DFT results

compound; symmetry; case; method; remark; distance from the Pt atom to its nearest neighbour, Se (charge +1) [Å]; displacement of the Pt atom from the lattice site (charge +1) [Å]; distance from the Pt atom to its nearest neighbour, Se (charge -3) [Å]; displacement of the Pt atom from the lattice site (charge -3) [Å]
As₂Se₃; C2/m; platinum incorporated on the arsenic sublattice (Pt(As)), on the 4i site with 6 Se neighbours at a mean 2.68 Å; DD-RSH-CAM; this charge state isn't settled; 2.47; 0.18; 2.39; 1.40